Cu (copper) (space group Fm$\bar{3}$m, cubic), decohesion at a (111) layer of iron atoms substituting for copper, Γ_Fe = 4.52 nm⁻² (1 per 4 primitive 2D cells), cell charge q = 0, cleaved between atomic planes spaced by 2.06 Å
functional: RPBE on rescaled r2SCAN geometries
remark: the same calculation in r2SCAN missed its lab check
segregation energy per Fe atom from the bulk to the relaxed fracture surface (negative for an embrittler): 0.17 eV
change in relaxed work of separation ΔW$_{sep}$/W$_{sep}$,0 relative to the pure crystal: 5.1 %